HfO2(-111) (monoclinic, fluorinated surface, 18.3 F/nm²), reaction Hf* + F* + Si(CH3)3(OCH3)(g) → Hf(OCH3)* + SiF(CH3)3(g) at a top Hf atom (originally bonded to 6 F; already out on the surface, 6.3 Å from its lattice site), in a rebuilt form of the surface, 1.31 nm² cell by rev-vdW-DF2//r2SCAN+rVV10 (remark: not checked against measurements; includes a rearrangement of the surface; the surface has many rebuilt forms, and lower ones may exist; the surface is metastable, as it has a lower form) → ΔE of ligand uptake -0.26 eV